Computed values

We ran r2SCAN+rVV10 on the reaction GeH2(g) + H* → GeH3* (insertion in a surface bond) at a surface Si atom on Si(001)-2x1:H (2.36 nm² simulation cell) (remark: not checked against measurements) and found that its adsorption energy before reaction, E(adsorbed) − E(separated) is -1.03 eV and its reaction energy relative to the separated reactants is -2.28 eV.